Task: estimate the Boltzmann equation in r2SCAN+rVV10, with Cl's mass set to 79.9 result for TbOCl (space group R-3m) (temperature: 300, mass of: Cl, mass: 79.9).
Answer: Tr(κ_ph)/3 at room temperature from the phonon Boltzmann equation at the r2SCAN level, with one atomic species assigned a different mass 11.72 W/m-K, maximum directional κ_L at room temperature from the r2SCAN phonon Boltzmann transport equation with one element's mass modified 16.76 W/m-K, lattice thermal conductivity along the least conductive direction at room temperature (BTE, r2SCAN, one element's atomic mass modified) 1.63 W/m-K, ratio of maximum to minimum directional lattice thermal conductivity at room temperature from the Boltzmann transport equation with r2SCAN and an altered atomic mass for one element 10.28, direction-averaged κ_L at room temperature without isotope scattering (r2SCAN phonon BTE, modified atomic mass for one element) 12.33 W/m-K and average phonon linewidth-to-frequency ratio at room temperature from the r2SCAN Boltzmann transport equation with the mass of one element modified 0.9 %

Task: estimate the Boltzmann equation in r2SCAN+rVV10, with K's mass set to 23 result for KLaSe2 (space group R-3m) (temperature: 300, mass of: K, mass: 23.0).
Answer: Tr(κ_ph)/3 at room temperature from the phonon Boltzmann equation at the r2SCAN level, with one atomic species assigned a different mass 4.46 W/m-K, maximum directional κ_L at room temperature from the r2SCAN phonon Boltzmann transport equation with one element's mass modified 5.68 W/m-K, lattice thermal conductivity along the least conductive direction at room temperature (BTE, r2SCAN, one element's atomic mass modified) 2.03 W/m-K, ratio of maximum to minimum directional lattice thermal conductivity at room temperature from the Boltzmann transport equation with r2SCAN and an altered atomic mass for one element 2.80, direction-averaged κ_L at room temperature without isotope scattering (r2SCAN phonon BTE, modified atomic mass for one element) 4.58 W/m-K and average phonon linewidth-to-frequency ratio at room temperature from the r2SCAN Boltzmann transport equation with the mass of one element modified 1.2 %